Computed values

MgZnO2 [R-3m] was studied in rigid-ion Morse (force field), where its total-energy difference E − E_P-6m2 equals -69.59 meV per atom.
HfS [P63mc] was studied in GGA-PBEsol, where its total-energy difference E − E_P-6m2 equals 577.8 meV per atom.
RuB [Immm] was studied in WC (remark: doubtful: it includes the strain energy of another functional's geometry), where its total-energy difference E − E_P-6m2 equals 21.50 meV per atom.
HfTe [P63mc] was studied in r2SCAN meta-GGA, where its total-energy difference E − E_P-6m2 equals 521.5 meV per atom.